{"compound": "elementary step Ru(CO)₄* → Ru(CO)₃* + CO* on RuAl(110) with mixed Al/Ru termination", "method": "r2SCAN+rVV10//rev-vdW-DF2", "remark": "the same calculation in rev-vdW-DF2 missed its lab check; the energy of spin polarization is rev-vdW-DF2's; the barrier may be far too high, as the path may not begin at the reactant's lowest pose; it probably has a faster way to split; the saddle is mainly another motion than the bond's breaking; the slab's lower magnetic state isn't used; further bonds break past the saddle", "energy of the transition state relative to the gas-phase reactant [eV]": -5.33}
{"compound": "elementary step CH₃NC(CH₃)NCH₂* + * → CH₃NC(CH₃)NCH* + H* on Cu(111)", "method": "rev-vdW-DF2", "remark": "not checked against measurements", "reaction energy (each species adsorbed separately) [eV]": 0.55}
{"compound": "HCOOH(ads) → COOH(ads) + H(ads) on Ir(211) at a CO precoverage of 9.1 nm⁻²", "system": "1.09 nm² cell", "method": "RPBE//rev-vdW-DF2", "reverse activation barrier from the separately adsorbed products [eV]": 1.08}
{"compound": "Al-substituting Ge at the [001] symmetric tilt Σ5 (310) grain boundary in CsCl-type RhAl", "system": "one solute atom per 0.84 nm²", "method": "DFT-PBEsol", "remark": "not checked against measurements", "Rice-Wang change in the work of separation per solute atom (negative if embrittling) (solute at its most stable site on either fracture surface) [eV]": -0.87}